Computed values

According to r2SCAN, a neutral P(B) center (next to 5 B and 1 P) in rhombohedral boron subphosphide (R-3m) (28-site supercell) has an average outward displacement of the defect's nearest neighbors of 0.113 Å and a largest displacement of a host atom of 0.367 Å.
According to r2SCAN, a neutral In vacancy in Sc2InAlN4 (P2/m) (32-atom cell) has an average outward displacement of the defect's nearest neighbors of 0.056 Å and a largest displacement of a host atom of 0.123 Å.
At the PBE+D3(BJ) level, a neutral Bi-on-Te antisite (site 2 of 9) in BiSbTe3 (Cm) (40-atom cell) shows an average outward displacement of the defect's nearest neighbors of -0.018 Å and a largest displacement of a host atom of 0.059 Å.
According to PBEsol, a neutral V(Ti) center (site 2 of 2) in orthorhombic HfTi2CN2 (Imm2) (30-site supercell) has an average outward displacement of the defect's nearest neighbors of 0.106 Å and a largest displacement of a host atom of 0.137 Å.
At the r2SCAN level, a neutral In(Cu) center in delafossite copper indium oxide (28-site supercell) shows an average outward displacement of the defect's nearest neighbors of 0.123 Å and a largest displacement of a host atom of 0.216 Å.
At the PBE level, a neutral Mg vacancy in MgGeN2 (R-3m) (28-atom cell) shows an average outward displacement of the defect's nearest neighbors of 0.074 Å and a largest displacement of a host atom of 0.074 Å.
At the r2SCAN level, a neutral V(Li) center in orthorhombic NiLi2O2 (45-site supercell) shows an average outward displacement of the defect's nearest neighbors of 0.112 Å and a largest displacement of a host atom of 0.158 Å.
According to PBE, a neutral P vacancy (next to 3 Al and 1 In) in In2AlP3 (P3m1) (24-atom cell) has an average outward displacement of the defect's nearest neighbors of -0.088 Å and a largest displacement of a host atom of 0.744 Å.
At the PBEsol level, a neutral P(As) center in rhombohedral Al2PAs (R3m) (28-atom supercell under +4.5% (0001) biaxial strain ({111} of the parent cubic lattice)) shows an average outward displacement of the defect's nearest neighbors of -0.065 Å and a largest displacement of a host atom of 0.066 Å.
According to r2SCAN, a neutral V(Ti) center in orthorhombic Al6WTi (Cmmm) (32-site supercell) has an average outward displacement of the defect's nearest neighbors of -0.014 Å and a largest displacement of a host atom of 0.119 Å.
At the PBE+D3(BJ) level, a neutral Te(Ga) center (site 2 of 3) in trigonal Ga3InTeSe3 (P3m1) ((0001) biaxial strain ε = +2% (indexed on the ordered crystal's axes), 32 atoms per cell) shows an average outward displacement of the defect's nearest neighbors of 0.275 Å and a largest displacement of a host atom of 0.974 Å.
At the LDA level, a neutral V(Al) center (site 2 of 5) in trigonal Al5InN6 (P3m1) (48-site supercell) shows an average outward displacement of the defect's nearest neighbors of 0.175 Å and a largest displacement of a host atom of 0.269 Å.
According to PBE, a neutral Zn(S) center (site 2 of 2) in orthorhombic ZnMg2S3 (Immm) (30-site supercell) has an average outward displacement of the defect's nearest neighbors of 0.102 Å and a largest displacement of a host atom of 0.372 Å.
At the PBE level, a neutral S(Se) center in rhombohedral Pb2SSe (R-3m) (28-site supercell) shows an average outward displacement of the defect's nearest neighbors of -0.056 Å and a largest displacement of a host atom of 0.056 Å.
At the PBEsol level, a neutral N vacancy (next to 2 Al and 2 Ga) in GaAl3N4 (C222) (under -2.4% of biaxial strain in the (110) plane ({100} on the underlying cubic axes), 32-atom cell) shows an average outward displacement of the defect's nearest neighbors of -0.079 Å and a largest displacement of a host atom of 0.170 Å.
According to PBE+D3(BJ), a neutral S(Ta) center (next to 6 Se) in trigonal NbTaSSe3 (P3m1) (36-site supercell) has an average outward displacement of the defect's nearest neighbors of 0.086 Å and a largest displacement of a host atom of 0.207 Å.
At the PBEsol level, a neutral V(Co) center (site 4 of 5) in monoclinic PdCo5 (Cm) (36-site supercell) shows an average outward displacement of the defect's nearest neighbors of -0.009 Å and a largest displacement of a host atom of 0.087 Å.
According to PBE+D3(BJ), a neutral Mo vacancy (next to 6 Te and 2 W) in W2Mo2SeTe7 (Pm) (24-atom cell) has an average outward displacement of the defect's nearest neighbors of 0.031 Å and a largest displacement of a host atom of 0.610 Å.
According to PBE, a neutral Hf(Ti) center in orthorhombic TiHf2CN2 (Imm2) (30-site supercell) has an average outward displacement of the defect's nearest neighbors of 0.027 Å and a largest displacement of a host atom of 0.035 Å.
According to PBEsol, a neutral Sc-on-Y antisite in ScYO3 (R3c) (30-atom cell) has an average outward displacement of the defect's nearest neighbors of -0.097 Å and a largest displacement of a host atom of 0.151 Å.
According to PBE+D3(BJ), a neutral Se(W) center (site 2 of 3) in trigonal MoW3SSe7 (P3m1) (36-site supercell) has an average outward displacement of the defect's nearest neighbors of 0.127 Å and a largest displacement of a host atom of 0.204 Å.
According to PBE, a neutral Pt(Zr) center in rhombohedral PtZr3S8 (R-3m) (24-site supercell) has an average outward displacement of the defect's nearest neighbors of -0.144 Å and a largest displacement of a host atom of 0.175 Å.
At the PBEsol level, a neutral V(Co) center in tetragonal Al2CuCo (P4/mmm) (32-site supercell) shows an average outward displacement of the defect's nearest neighbors of -0.059 Å and a largest displacement of a host atom of 0.060 Å.
According to LDA, a neutral V(Al) center in hexagonal AlScN2 (P-6m2) (48-site supercell) has an average outward displacement of the defect's nearest neighbors of 0.334 Å and a largest displacement of a host atom of 0.419 Å.